Simulation summary

Q: What does DFT (PBE) give for CrO3Sb in P4mm (at 6 gigapascals)?
A: The maximum local spin moment is 2.561 μB.

Task: estimate the SevenNet-0 (machine-learned potential) result for CaCr2O4Sr in I4/mmm (remark: not the ground state).
Answer: lowest q = 0 optical phonon frequency ν_opt (minus sign if imaginary) -150.4 cm-1

Task: estimate the GFN1-xTB (tight binding) result for As3In4P in R3m (uniaxial strain ∥ [11-20]: +1.2%).
Answer: atomic volume 27.8 Å³ per atom

Task: estimate the PBE+D3(BJ) result for CsLuS2O8 in C2/m (+1.5% biaxial strain in the (100) plane, other dimensions held).
Answer: m_e* 0.57 m0

Task: estimate the DFT (PBE) result for SeTe2Y2 in P-6m2.
Answer: Debye temperature from elastic constants 171.7 K

Q: What does r2SCAN meta-GGA give for Ru2TaTi in P4/mmm (remark: without LO-TO splitting)?
A: The highest Γ-point phonon frequency is 279 cm-1.

Q: What does rev-vdW-DF2 give for CdSSnTe in R3m (constrained to the SnGeSTe lattice) (remark: doubtful)?
A: The average DOS within approximately ±0.2 eV of the Fermi level is 0.110 states/eV per atom.

Task: estimate the MACE-MPA-0 (machine-learned potential) result for Hf6N8TaZr in Fmm2 ((100) biaxial strain, ε = +2%).
Answer: atomic volume 11.9 Å³ per atom

Task: estimate the DFT-LDA result for In2GaAlO6 in P-6m2.
Answer: m_e* 0.22 m0

Task: estimate the r2SCAN meta-GGA result for NZr in P63/mmc ((0001) biaxial strain, ε = -3%) (remark: doubtful).
Answer: avg. Fermi velocity v_F 4.862 10⁵ m/s

Q: What does PET-MAD-S 1.6+D3(BJ) (machine-learned potential) give for Ga3InSe4 in P3m1?
A: The G_VRH is 18.38 GPa, the polycrystalline Young's modulus (Hill) is 46.21 GPa, the elastic tensor component C11 is 89.87 GPa, the elastic tensor component C12 is 26.14 GPa, the elastic tensor component C13 is 11.51 GPa and the elastic tensor component C33 is 37.77 GPa.

Q: What does DFT (PBEsol) give for HfSi8V3 in Amm2 (uniaxial strain ∥ [001]: +0.75%)?
A: The maximum first-shell bond length around hafnium is 2.837 Å and the mean transverse normal strain is -0.183 %.

Q: What does PBE+D3(BJ) give for NaCl-type LuS ((110) biaxial strain, ε_∥ = -3%, ε_⊥ = 0)?
A: The average DOS within approximately ±0.2 eV of the Fermi level is 0.368 states/eV per atom, the avg. Fermi velocity v_F is 10.02 10⁵ m/s, the strain-induced change in total energy is 29.48 meV atom⁻¹ and the average in-plane normal stress (+ tensile, − compressive) is -9.219 GPa.

Task: estimate the optB88-vdW result for MoW3 in R-3m ((0001) biaxial strain, ε = +1%).
Answer: average DOS within approximately ±0.2 eV of the Fermi level 0.517 states/eV per atom and avg. Fermi velocity v_F 7.649 10⁵ m/s

Q: What does HSE06@PBE give for a freestanding sheet of BrPZn2 (uniaxial Δa/a_0 = +1.5%, with a the shortest lattice vector) (remark: doubtful)?
A: The ionization energy is 4.80 eV.

Task: estimate the DFT (PBEsol) result for Ti4C3N in Pm-3m (-1.6% biaxial strain in the (001) plane).
Answer: average DOS within approximately ±0.2 eV of the Fermi level 0.217 states/eV per atom, strain-induced change in total energy 10.71 meV atom⁻¹ and average in-plane normal stress (+ tensile, − compressive) -11.31 GPa

Q: What does PET-OMat-S (machine-learned potential) give for Cr3Te in Fm-3m?
A: The atomic volume is 14.1 Å³ per atom.

Q: What does DFT (PBE) give for CoGe2Pr3 in Pnma?
A: The E_form is -0.64 eV/atom.

Task: estimate the PBE+D3(BJ) result for Nb2Re2S5Se3 in P3m1.
Answer: crystallographic density D_x 7.073 g/cm³, mean nearest-neighbor separation 2.457 Å, a 3.303 Å, c 23.75 Å and mean distance d_avg of the 6 nearest atoms from the Re site 2.430 Å

Q: What does DFT (PBEsol) give for a sheet of PtO2 (-1.6% biaxial strain in its plane)?
A: The E_vac − E_CBM is 5.13 eV.

Q: What does PW91 give for Pt2Te2SeS in Pm?
A: The average DOS within approximately ±0.2 eV of the Fermi level is 0.294 states/eV per atom.

Task: estimate the HSE06 hybrid DFT result for In2O3S3V2 in C2 ((001) biaxial strain, ε = +1.6%).
Answer: total magnetic moment per atom 0.40 Bohr magnetons per atom

Q: What does PET-MAD-S 1.6 (machine-learned potential) give for GeMoSi in Pnma?
A: The atomic volume is 14.8 Å³ per atom.

Q: What does PET-MAD-S 1.6 (machine-learned potential) give for AsGaInSb in P3m1?
A: The B_0 is 52 GPa.

Task: estimate the PW91 result for B2 FeTi (at 2 gigapascals).
Answer: avg. Fermi velocity v_F 4.148 10⁵ m/s, intraband plasma frequency ω_p (isotropic average) 3.759 eV and direction-averaged resistivity scaling figure of merit (ρ_0λ) 19.33 10⁻¹⁶ Ω m²

Q: What does DFT (PBE) give for Al4GaInN6 in P3m1?
A: The m_e* is 0.27 m0.

Q: What does optB86b-vdW give for BInN2 in P-3m1?
A: The average DOS within approximately ±0.2 eV of the Fermi level is 0.179 states/eV per atom.

Q: What does r2SCAN+D3(BJ) give for In3GaO6 in R3 (+1.2% biaxial strain in the (0001) plane)?
A: The strain-induced change in total energy is 4.019 meV atom⁻¹ and the average in-plane normal stress (+ tensile, − compressive) is 4.451 GPa.

Q: What does DFT (PBEsol) give for HfS8Ti3 in P4/mmm (at 5 gigapascals) (remark: doubtful)?
A: The average DOS within approximately ±0.4 eV of the Fermi level is 0.665 states/eV per atom and the spin polarization near E_F is 32.14 %.

Q: What does DFT-LDA give for CuIn4GaS8 in F-43m (+1% biaxial strain in the (111) plane)?
A: The average DOS within approximately ±0.4 eV of the Fermi level is 0.071 states/eV per atom, the strain-induced change in total energy is 1.946 meV atom⁻¹ and the average in-plane normal stress (+ tensile, − compressive) is 1.500 GPa.

Task: estimate the PBE+U result for F4KNaPd in Fmm2.
Answer: atomic volume 16.8 Å³ per atom

Task: estimate the DFT-LDA result for NbP2Ta in Cm ((010) biaxial strain, ε = +1.6%).
Answer: calculated energy gap 0.00 eV